| Crystal | Space group | Method | Remark | Energy relative to the composition-weighted average of MgCdS2 and MgCdTe2 in their Cm forms [meV per atom] |
|---|---|---|---|---|
| MgCdTeS | Cm | r²SCAN+D3(BJ) | doubtful: it includes the strain energy of another functional's geometry | 10.12 |